Calculated properties

the reaction MoO(OH)I2* → MoOI2* + OH* on Mo(111) was studied in harmonic transition-state theory on r2SCAN+rVV10//rev-vdW-DF2 (remark: the same calculation in rev-vdW-DF2 missed its lab check on barriers; a bond is so stretched that an adsorbate may be little more than its pieces; the barrier may be far too high, as the path may not begin at the reactant's lowest pose; only an estimate, as no saddle converged), where its log10 kb (s⁻¹ per site, unit coverages) at 300 °C equals 3.9. the reaction SiF4* → SiF3* + F* on Mo/Si-terminated tetragonal MoSi2(110) was studied in harmonic transition-state theory on RPBE//rev-vdW-DF2 (remark: DFT didn't follow the whole path), where its log10 kb (s⁻¹ per site, unit coverages) at 300 °C equals 2.0 and its base-10 logarithm of the reactive sticking coefficient at 300 °C equals -11.3. Within harmonic transition-state theory on optB88-vdW//rev-vdW-DF2, the reaction Mo(NH3)F6* → MoF6* + NH3* on Mo/N-terminated β-Mo2N(001) (remark: the same calculation in rev-vdW-DF2 missed its lab check on barriers; the program warned about an electronic state; a lower minimum than the products' lies just after the saddle) is found to have a log10 kb (s⁻¹ per site, unit coverages) at 300 °C of 5.4. SiH2Cl2* dissociation to SiHCl2* and H* on N(CH3)2-precovered (3.7 nm⁻²), Si-terminated C54-TiSi2(111) (1.36 nm² cell) was studied in harmonic transition-state theory on optB88-vdW//rev-vdW-DF2 (remark: the same calculation in rev-vdW-DF2 missed its lab check on clean surfaces' barriers; the layer rearranges into a higher form than its reference, and a lower one may exist), where its log10 kb (s⁻¹ per site, unit coverages) at 300 °C equals 5.4 and its log10 of the reactive sticking probability at 300 °C, assuming no blocking by the layer equals -4.0. Within harmonic transition-state theory on rev-vdW-DF2, the decomposition of the RuI adsorbate to Ru and I adatoms on ruthenium (0001) (remark: this method missed its lab check on barriers; an earlier saddle may be higher) is found to have a log10 kb (s⁻¹ per site, unit coverages) at 300 °C of 7.8. Within harmonic transition-state theory on optB88-vdW//rev-vdW-DF2, the reaction CCHCHCHCCHCHC* → CHCHCHC* + CCHCHC* on Rh(111) precovered with 6.0 O per nm² (1.01 nm² cell) (remark: the same calculation in rev-vdW-DF2 missed its lab check on clean surfaces' barriers; the layer rearranges into a higher form than its reference, and a lower one may exist; may be too fast, as any rise to the separated fragments isn't counted) is found to have a log10 kb (s⁻¹ per site, unit coverages) at 300 °C of 6.1.